DFT results

Q: What does DFT (PBEsol) give for Na$_2$HgO$_2$ (#139) (under biaxial strain of -4.5% in the (001) plane, other dimensions fixed)?
A: The electron effective mass is 0.56 m_e.

Q: What does DFT (PBEsol) give for YScAl$_2$N$_4$ (#166)?
A: The electron effective mass is 0.33 m_e.

Task: estimate the DFT (PBEsol) result for AlB$_2$N$_3$ (#119) (biaxially strained by +1% in the (100) plane).
Answer: electron effective mass 0.43 m_e

Task: estimate the r2SCAN meta-GGA result for GaAlN2 (R3m) (+0.8% biaxial strain in the (0001) plane).
Answer: electron effective mass 0.23 m_e

Q: What does AM05 give for 3C-gallium(III) phosphide (under biaxial strain of +1.6% in the (001) plane, other dimensions fixed)?
A: The electron effective mass is 0.33 m_e.
Experiment gives GaP (F-43m) an electron mass of 0.25 m_e (n-type, cyclotron mass, B along [100], pulsed-field cyclotron resonance).

Task: estimate the DFT-LDA result for rock-salt rubidium fluoride (under an applied pressure of 1 GPa).
Answer: electron effective mass 0.45 m_e

Q: What does DFT (PBEsol) give for ordered Sc$_{0.5}$In$_{0.5}$N (#166)?
A: The electron effective mass is 0.41 m_e.

Q: What does AM05 give for B2PN (Cm) (remark: doubtful)?
A: The electron effective mass is 0.43 m_e.

Task: estimate the TPSS result for zinc-blende ZnS (biaxially strained by +3% in the (001) plane).
Answer: electron effective mass 0.17 m_e
Experimentally, unstrained ZnS (zincblende, F-43m) has an electron mass of 0.3 m_e (298 K).

Task: estimate the GLLB-SC result for MgRh$_2$O$_4$ (#227) (same cell size and shape as MgAl$_2$O$_4$).
Answer: electron effective mass 0.71 m_e

Q: What does DFT (PBEsol) give for ordered Sc$_{0.5}$Ga$_{0.25}$Al$_{0.25}$N (#160)?
A: The electron effective mass is 0.37 m_e.

Q: What does rev-vdW-DF2 give for Cd2SSe (P-4m2)?
A: The electron effective mass is 0.07 m_e.

Q: What does r2SCAN meta-GGA give for alpha-lithium aluminum oxide (#166) (biaxially strained by +1.6% in the (11-20) plane)?
A: The electron effective mass is 0.51 m_e.

Q: What does DFT-LDA give for cadmoselite (cadmium selenide)?
A: The electron effective mass is 0.04 m_e.
Measurements on CdSe (P63mc) find an electron mass of 0.13 m_e (mean value).

Q: What does SCAN give for silicon diselenide (#154)?
A: The electron effective mass is 0.46 m_e.

Q: What does DFT (PBE) give for rutile magnesium fluoride?
A: The electron effective mass is 0.53 m_e.